compound	case	theory	remark	transition level below conduction band (0/-1) [eV]	transition level above valence band (0/-1) [eV]
interstitial O in non-crystalline InGaZnO4	local structure when q = 0: peroxide unit, one O bound to Ga/Zn at 1.88/2.07 Å, the other to Zn/Zn at 2.00/2.22 Å	HISS	a learned potential made the glass; not checked against measurements, and a related check on crystals missed; a single hole may be bound too weakly; one site in one model	1.02	2.47